Q: What does r2SCAN give for Y2TaRu5Si2 in No. 127?
A: The Y 4d partial density of states at the Fermi level per eV per Y atom is 0.21, the Ta 5d partial density of states at the Fermi level per eV per Ta atom is 0.23, the Ru 4d partial density of states at the Fermi level per eV per Ru atom is 0.27 and the Si 3p partial density of states at the Fermi level per eV per Si atom is 0.19.

Q: What does r2SCAN give for BaSrLa2Ir in No. 123?
A: The Ba 5d partial density of states at the Fermi level per eV per Ba atom is 1.03, the Sr 4d partial density of states at the Fermi level per eV per Sr atom is 0.45, the La 5d partial density of states at the Fermi level per eV per La atom is 0.82, the La 4f partial density of states at the Fermi level per eV per La atom is 0.075 and the Ir 5d partial density of states at the Fermi level per eV per Ir atom is 0.18.

Q: What does r2SCAN give for Y6PdZn in I4/mmm?
A: The Y 4d partial density of states at the Fermi level per eV per Y atom is 1.00, the Pd 4d partial density of states at the Fermi level per eV per Pd atom is 0.30 and the Zn 3d partial density of states at the Fermi level per eV per Zn atom is 0.014.

Q: What does r2SCAN give for HfTiNi2 in No. 166?
A: The Hf 5d partial density of states at the Fermi level per eV per Hf atom is 0.39, the Ti 3d partial density of states at the Fermi level per eV per Ti atom is 0.77 and the Ni 3d partial density of states at the Fermi level per eV per Ni atom is 0.23.

Task: estimate the r2SCAN result for TaW2 in No. 12.
Answer: Ta 5d partial density of states at the Fermi level per eV per Ta atom 0.35 and W 5d partial density of states at the Fermi level per eV per W atom 0.28

Q: What does r2SCAN+rVV10 give for TaSe2 in No. 166?
A: The Ta 5d partial density of states at the Fermi level per eV per Ta atom is 1.17 and the Se 4p partial density of states at the Fermi level per eV per Se atom is 0.19.

Task: estimate the r2SCAN+rVV10 result for In3SbTe2 in No. 164.
Answer: In 5s partial density of states at the Fermi level per eV per In atom 0.16, In 5p partial density of states at the Fermi level per eV per In atom 0.13, Sb 5s partial density of states at the Fermi level per eV per Sb atom 0.015, Sb 5p partial density of states at the Fermi level per eV per Sb atom 0.21, Te 5s partial density of states at the Fermi level per eV per Te atom 0.019 and Te 5p partial density of states at the Fermi level per eV per Te atom 0.16

Q: What does r2SCAN give for Ca2NiPd3Sn4 in No. 115?
A: The Ca 3d partial density of states at the Fermi level per eV per Ca atom is 0.36, the Ni 3d partial density of states at the Fermi level per eV per Ni atom is 0.69, the Pd 4d partial density of states at the Fermi level per eV per Pd atom is 0.23, the Sn 5s partial density of states at the Fermi level per eV per Sn atom is 0.053 and the Sn 5p partial density of states at the Fermi level per eV per Sn atom is 0.49.

Q: What does r2SCAN give for BaCaPd2Al4 in No. 38?
A: The Ba 5d partial density of states at the Fermi level per eV per Ba atom is 0.45, the Ca 3d partial density of states at the Fermi level per eV per Ca atom is 0.30, the Pd 4d partial density of states at the Fermi level per eV per Pd atom is 0.13 and the Al 3p partial density of states at the Fermi level per eV per Al atom is 0.38.

Q: What does r2SCAN give for Mn4ZnInN2 in No. 187?
A: The Mn 3d partial density of states at the Fermi level per eV per Mn atom is 0.34, the Zn 3d partial density of states at the Fermi level per eV per Zn atom is 0.007, the In 5s partial density of states at the Fermi level per eV per In atom is 0.12, the In 5p partial density of states at the Fermi level per eV per In atom is 0.26 and the N 2p partial density of states at the Fermi level per eV per N atom is 0.17.

Q: What does r2SCAN+rVV10 give for Co2RuTa4Se12 in No. 12?
A: The Co 3d partial density of states at the Fermi level per eV per Co atom is 0.16, the Ru 4d partial density of states at the Fermi level per eV per Ru atom is 1.67, the Ta 5d partial density of states at the Fermi level per eV per Ta atom is 0.26 and the Se 4p partial density of states at the Fermi level per eV per Se atom is 0.084.

Q: What does r2SCAN give for Ba2In2Ge2As in No. 12?
A: The Ba 5d partial density of states at the Fermi level per eV per Ba atom is 0.16, the In 5s partial density of states at the Fermi level per eV per In atom is 0.11, the In 5p partial density of states at the Fermi level per eV per In atom is 0.21, the Ge 4s partial density of states at the Fermi level per eV per Ge atom is 0.021, the Ge 4p partial density of states at the Fermi level per eV per Ge atom is 0.26 and the As 4s partial density of states at the Fermi level per eV per As atom is 0.003.

Q: What does r2SCAN give for Mg6PtAg5 in No. 65?
A: The Pt 5d partial density of states at the Fermi level per eV per Pt atom is 0.18 and the Ag 4d partial density of states at the Fermi level per eV per Ag atom is 0.029.

Q: What does r2SCAN+U+rVV10 give for K4Cr3Cl10 in I4/mmm?
A: The Cr 3d partial density of states at the Fermi level per eV per Cr atom is 0.52 and the Cl 3p partial density of states at the Fermi level per eV per Cl atom is 0.042.

Q: What does r2SCAN give for CoNiPd2 in P4/mmm?
A: The Co 3d partial density of states at the Fermi level per eV per Co atom is 1.07, the Ni 3d partial density of states at the Fermi level per eV per Ni atom is 1.18 and the Pd 4d partial density of states at the Fermi level per eV per Pd atom is 0.57.

Task: estimate the r2SCAN result for Lu3Ir2Ge3 in No. 63.
Answer: Lu 5d partial density of states at the Fermi level per eV per Lu atom 0.34, Lu 4f partial density of states at the Fermi level per eV per Lu atom 0.003, Ir 5d partial density of states at the Fermi level per eV per Ir atom 0.37, Ge 4s partial density of states at the Fermi level per eV per Ge atom 0.014 and Ge 4p partial density of states at the Fermi level per eV per Ge atom 0.24

Task: estimate the r2SCAN result for Ti13Co8Al9 in No. 160.
Answer: Ti 3d partial density of states at the Fermi level per eV per Ti atom 0.43, Co 3d partial density of states at the Fermi level per eV per Co atom 0.29 and Al 3p partial density of states at the Fermi level per eV per Al atom 0.086

Task: estimate the r2SCAN result for MgHf2Ir3 in P4/mmm.
Answer: Hf 5d partial density of states at the Fermi level per eV per Hf atom 0.37 and Ir 5d partial density of states at the Fermi level per eV per Ir atom 0.32

Task: estimate the r2SCAN result for Sc3Ni4Sn2Si2 in No. 71.
Answer: Sc 3d partial density of states at the Fermi level per eV per Sc atom 0.54, Ni 3d partial density of states at the Fermi level per eV per Ni atom 0.42, Sn 5s partial density of states at the Fermi level per eV per Sn atom 0.012, Sn 5p partial density of states at the Fermi level per eV per Sn atom 0.30 and Si 3p partial density of states at the Fermi level per eV per Si atom 0.27

Q: What does r2SCAN give for WPt3Zn2 in P4/mmm?
A: The W 5d partial density of states at the Fermi level per eV per W atom is 0.93, the Pt 5d partial density of states at the Fermi level per eV per Pt atom is 0.26 and the Zn 3d partial density of states at the Fermi level per eV per Zn atom is 0.010.

Q: What does r2SCAN+rVV10 give for Ca4Bi2Sb in No. 122?
A: The Ca 3d partial density of states at the Fermi level per eV per Ca atom is 0.30, the Bi 6s partial density of states at the Fermi level per eV per Bi atom is 0.006, the Bi 6p partial density of states at the Fermi level per eV per Bi atom is 1.27, the Sb 5s partial density of states at the Fermi level per eV per Sb atom is 0.005 and the Sb 5p partial density of states at the Fermi level per eV per Sb atom is 0.87.

Task: estimate the r2SCAN result for La5Co2Ga in No. 140.
Answer: La 5d partial density of states at the Fermi level per eV per La atom 0.61, La 4f partial density of states at the Fermi level per eV per La atom 0.088, Co 3d partial density of states at the Fermi level per eV per Co atom 0.48, Ga 4s partial density of states at the Fermi level per eV per Ga atom 0.023 and Ga 4p partial density of states at the Fermi level per eV per Ga atom 0.64

Q: What does r2SCAN give for Ho6Mn23 in No. 225?
A: The Ho 5d partial density of states at the Fermi level per eV per Ho atom is 0.52 and the Mn 3d partial density of states at the Fermi level per eV per Mn atom is 0.26.

Q: What does r2SCAN give for Hf6RuSb2 in No. 189?
A: The Hf 5d partial density of states at the Fermi level per eV per Hf atom is 0.75, the Ru 4d partial density of states at the Fermi level per eV per Ru atom is 0.58, the Sb 5s partial density of states at the Fermi level per eV per Sb atom is 0.007 and the Sb 5p partial density of states at the Fermi level per eV per Sb atom is 0.056.